Computed values

Formula & Space group & Theory & Remark & Energy relative to the composition-weighted average of Ta₂W₅ and Ta₂Re₅ in their C2/m forms [meV/atom] \\
\hline
Ta-Re-W compound Ta₂Re₃W₂ & Cm, no. 8 & r2SCAN+SOC & doubtful: it includes the strain energy of another functional's geometry & -59.36 \\